Computed values

Formula; Functional; Remark; Doping limit in cm⁻³ (log10)
crystal of BAs grown under hydrogen at 10^0 bar, anion share 1 and a temperature of 900 °C, with beryllium doping of 10^18.75 per cm³; our DFT code (r2SCAN); in holes, at the solubility limit; 19.52
Ge:Ga ([Ga] = 10^20.48 cm⁻³) grown at 900 °C; HSE (25% exact exchange in Si, 33% in Ge) defect energies with mass action; in holes, at the solubility limit; 20.72
4H-SiC crystal grown in hydrogen (10^−1 bar, 1700 °C, anion share 1) with Al incorporated at 10^20.24 cm⁻³ and then heat-treated at 1200 °C; our DFT code (r2SCAN); "hydrogen from H2 or its compound with the anion, whichever gives it the lower chemical potential; in holes, at the solubility limit"; 19.73
InP, doped with 10^18.35 cm⁻³ Be, grown at 1000 °C with anion share 0.7; our DFT code (r2SCAN); in holes, at the solubility limit; 18.54
4H polytype of SiC containing 10^18.8 Al dopant atoms/cm³ after growth at 1950 °C in a 10^−1 bar hydrogen ambient with anion share 1; HSE06 defect energies in mass action; "hydrogen from H2 or its compound with the anion, whichever gives it the lower chemical potential; in holes, at the solubility limit"; 18.94
ZnTe with P impurities at 10^18.3 cm⁻³, grown at 625 °C under conditions corresponding to 0.8 on a scale from anion-poor (0) to anion-rich (1); VASP (PBEsol with hybrid band edges); in holes, at the solubility limit; 17.62
GaAs with a GaSb content of 40% and beryllium doping of 10^18.85 cm⁻³, for a growth temperature of 500 °C and an anion share of 0.5; VASP (PBEsol with hybrid band edges); in holes, at the solubility limit; 19.38
magnesium-doped GaAs containing 10 mol% GaP, with a dopant concentration of 10^18.1 cm⁻³, after growth in 10^−2 bar of hydrogen at 1000 °C and anion share 0 followed by annealing at 500 °C; VASP (PBEsol); in holes, at the solubility limit; 19.33
GaAs–AlAs alloy (40% AlAs) with carbon doping of 10^19.9 cm⁻³ (growth temperature 900 °C, anion share 0.7); VASP (PBEsol with hybrid band edges); in holes, at the solubility limit; 7.009
BP, doped with 10^19.3 cm⁻³ Be, grown at 1100 °C with anion share 0.7; VASP (PBEsol with hybrid band edges); in holes, at the solubility limit; 18.38
CdTe, doped with 10^17.4 cm⁻³ Ag, grown at 300 °C with anion share 0.8; our DFT code (r2SCAN); in holes, at the solubility limit; 18.48
GaSb with 40% AlSb, doped with 10^20.52 cm⁻³ Zn, grown at 700 °C with anion share 0.6 and 10^−3 bar of hydrogen, annealed at 350 °C; our DFT code (r2SCAN); in holes, at the solubility limit; 20.67